DFT results

Q: What does DFT-r2SCAN give for Al occupying Cu sites at the (211) twin boundary of θ-CuAl2 (most stable site, one antisite atom per 0.74 nm²)?
A: The shortest Al-Cu bond length at the antisite atom is 2.37 Å, the nearest-neighbour Al-Al distance of the antisite atom is 2.66 Å, the Bader charge of the antisite Al atom is 0.87 e and the Voronoi volume at the Al antisite site is 13.6 Å³.